Task: estimate the r²SCAN result for Ba3MgTaNbO9 (P3m1) (remark: signs depend on the cell's orientation).
Answer: d31 coefficient for second-harmonic generation -1.02 pm/V, d22 coefficient for second-harmonic generation -0.83 pm/V and d33 coefficient for second-harmonic generation -0.16 pm/V